First-principles data

We ran rev-vdW-DF2 on Ru(cyclo[CCHCHCHCHCH])(chd)* → Ru(chd)* + cyclo[CCHCHCHCHCH]* on Ru(10-11) (chd: 1,3-cyclohexadiene) (remark: this method missed its lab check) and found that its activation barrier from the adsorbed reactant is 0.66 eV. When the reaction Mo(CH2CHCH2)(CO)* → Mo(CH2CHCH2)* + CO* on Mo(110) is calculated with r2SCAN+rVV10//rev-vdW-DF2 (remark: the same calculation in rev-vdW-DF2 missed its lab check), the activation barrier from the adsorbed reactant is 1.06 eV. We ran rev-vdW-DF2 on SiI3* → SiI2* + I* on the Si-terminated TaSi2(10-12) surface (remark: this method missed its lab check) and found that its activation barrier from the adsorbed reactant is 0.07 eV. When the surface reaction SiHN(C(CH3)(NCH3))(CH3)(ads) → SiN(C(CH3)(NCH3))(CH3)(ads) + H(ads) on Ir(111) is calculated with r2SCAN+rVV10//rev-vdW-DF2 (remark: the same calculation in rev-vdW-DF2 missed its lab check), the activation barrier from the adsorbed reactant is 0.80 eV. We ran optB88-vdW//rev-vdW-DF2 on the reaction Ti(N(CH3)2)3(Cp)* → Ti(N(CH3)2)3* + (Cp)* on Si-terminated C54-TiSi2(111) (remark: the same calculation in rev-vdW-DF2 missed its lab check; a much lower path may exist; DFT didn't follow the whole path) and found that its activation barrier from the adsorbed reactant is 1.17 eV and its energy of the transition state relative to the gas-phase reactant is -0.21 eV. We ran rev-vdW-DF2 on the reaction RhCp(CO)2* → RhCp(CO)* + CO* on Rh(111) precovered with 1.9 (Cp) per nm² (1.57 nm² of surface per periodic cell) (remark: this method missed its lab check on clean surfaces' barriers) and found that its activation barrier from the adsorbed reactant is 0.09 eV, its energy of the transition state relative to the gas-phase reactant is -3.07 eV and its energy of the transition state less that on the clean surface, both relative to the gas is 0.06 eV.